Computed values

PBEsol gives pyrochlore Lu2O7Pt2 (-3.6% biaxial strain parallel to (111)) a calculated smallest direct gap of 1.856 eV.
TPSSh predicts that CdMgSe2 (space group Cmc21) has a calculated smallest direct gap of 1.344 eV.
DD-r2SCANH predicts that O5PV (space group P42/mbc) (uniaxial [001] strain of +1%) has a calculated smallest direct gap of 4.542 eV.
HSE06 predicts that BiMg2O6P (space group Cmcm) has a calculated smallest direct gap of 5.112 eV and a hole mass (harmonic mean over directions) of 2.553 m_e.
HSE06 predicts that Cd5P4Sr (space group P-3m1) has a calculated smallest direct gap of 0.969 eV.
SCAN+rVV10 gives GeSi8Sn (space group Imm2) (uniaxial [001] strain of -1%) a calculated smallest direct gap of 0.373 eV.
PBEsol gives GeLi8O8Sn (space group Amm2) a calculated smallest direct gap of 3.207 eV.
HSEsol gives CsLi2RbSSe (space group Amm2) a calculated smallest direct gap of 2.669 eV.
GW (G0W0 from PBE) gives Pb5S3Se2 (space group Immm) a calculated smallest direct gap of 0.599 eV.
EV93 gives C10H9N3 (space group P-1) a calculated smallest direct gap of 2.779 eV.
HISS predicts that Mg14O24Si5 (space group Pbam) (+2% equibiaxial strain in (001), other strain components zero) has a calculated smallest direct gap of 7.531 eV.
vdW-DF-cx gives Al3In2N7Sc2 (space group Cm) (uniaxial [010] strain of -2.4%) a calculated smallest direct gap of 2.236 eV.